DFT results

## beta-Ga2O3 in C2/m, Be on Ga's site next to a vacancy of O, charge +1, at a 4-fold site of Ga and a 3-fold site of O, Cs symmetry
DFT (r2SCAN) results
average Be–O bond length over 3 bonds to the defect Be: 1.568 Å
total spin magnetic moment: 0 μB

## SiH2I2 adsorption on the Ru/Si-terminated CsCl-type RuSi(110) surface bearing 5.1 I per nm², in-plane cell area 0.97 nm²
rev-vdW-DF2 results
remark: this method missed its lab check on clean surfaces
binding energy to the surface (negative if bound): -0.54 eV